First-principles data

formula; space group; system; method; remark; base-10 logarithm of the permeability in atoms per meter per second at 100 °C; base-10 logarithm of the permeability in atoms per meter per second at 400 °C; base-10 logarithm of the permeability in atoms per meter per second at 800 °C
Al3Sc; Pm-3m; Cl migration by the interstitial mechanism, under 1 bar each of HCl and H2, as if the solution stayed dilute and no compound formed; r2SCAN+rVV10 + harmonic transition-state theory on rescaled r2SCAN geometries and vibrations; not checked against measurements; -45.8; -17.5; -4.3
hexagonal Ru (elemental ruthenium); P6_3/mmc; Cl_i migration, approximately isotropic, value for the fastest direction, Cl2 gas at 1 bar, hypothetical dilute solid solution with no compound phases; RPBE + harmonic transition-state theory on rescaled r2SCAN geometries and vibrations; "not checked against measurements; the small cell strains the interstitial, raising its energy; the small cell strains the saddle, raising its energy"; -87.2; -40.6; -18.9
orthorhombic TiSi (titanium monosilicide); Pnma; O_i migration, parallel to [010], where diffusion is fastest, H2O and H2 partial pressures of 1 bar each, dilute-solution approximation, ignoring compound formation; PBEsol + harmonic transition-state theory on rescaled r2SCAN geometries and vibrations; not checked against measurements; -5.2; 6.0; 11.4
cubic ZrN (zirconium(III) nitride); Fm-3m; C_i migration, at rest C takes a site of N and pushes that atom out, under 1 bar each of CH4 and H2, as if the solution stayed dilute and no compound formed; r2SCAN+rVV10 + harmonic transition-state theory on rescaled r2SCAN geometries and vibrations; not checked against measurements; -67.7; -25.1; -5.1